DFT results

When the reaction O-H* + PH2(tBu) → O-PH(tBu)* + H2 (PH2(tBu) = (tert-butyl)phosphine) on a-SiO2 slab with 4.1 surface OH per nm² (1.45 nm² periodic slab model) is calculated with r²SCAN+rVV10 (remark: one patch of a glass that a learned potential made; the slab has a lower form), the H-H separation at the saddle point (bond formed in the reaction) is 1.06 Å, the dTS(P–O) of the bond formed in the reaction is 2.00 Å, the dTS(O–H) of the bond cleaved in the reaction is 1.17 Å, the dTS(P–H) of the bond cleaved in the reaction is 1.74 Å and the TS imaginary frequency (lower bound) is 1417 cm-1.

We ran r²SCAN+rVV10 on the reaction Si-H* + GeH4 → Si-GeH3* + H2 on Si(100)-(2×1), with one H on each dimer atom (1.18 nm² cell) and found that its H-H separation at the saddle point (bond formed in the reaction) is 0.88 Å, its dTS(Ge–Si) of the bond formed in the reaction is 3.10 Å, its dTS(Si–H) of the bond cleaved in the reaction is 1.90 Å, its dTS(Ge–H) of the bond cleaved in the reaction is 1.90 Å and its TS imaginary frequency (lower bound) is 646 cm-1.

We ran r²SCAN+rVV10 on the reaction H* + H* → H2(g) (recombinative desorption) at neighbouring atoms of two dimers in one row (Si-H and Si-H) on H-terminated Si0.5Ge0.5(001)-(2×1), pseudomorphically strained to Si (−2.0%) (2.36 nm² simulation cell) (remark: one random arrangement of the alloy) and found that its R(H-H) in the transition-state geometry, new bond is 0.78 Å, its transition-state interatomic distance of the Si–H bond broken in the reaction, smaller of two values is 2.35 Å, its transition-state interatomic distance of the Si–H bond broken in the reaction, larger of two values is 2.39 Å and its lower bound on ν_imag at the transition state is 248 cm-1.

We ran r²SCAN+rVV10 on the reaction Si-H* + aniline → Si-NHPh* + H2 on 4H-SiC(0001) with 1 ML of H (one atop each surface Si) (0.98 nm² periodic slab model) (remark: on the hexagonally stacked one of this polytype's two terraces) and found that its H-H separation at the saddle point (bond formed in the reaction) is 1.15 Å, its dTS(N–Si) of the bond formed in the reaction is 1.90 Å, its dTS(Si–H) of the bond cleaved in the reaction is 2.46 Å, its dTS(N–H) of the bond cleaved in the reaction is 1.15 Å, its TS imaginary frequency (lower bound) is 413 cm-1 and its zero-point correction to the TS energy referenced to the separated reactants is -0.07 eV.

When the reaction H2 → H* + H* (dissociative adsorption) on bare Cu(111) (0.88 nm² cell) is calculated with r²SCAN+rVV10, the R(H-H) in the transition-state geometry, bond broken is 0.91 Å and the lower bound on ν_imag at the transition state is 384 cm-1.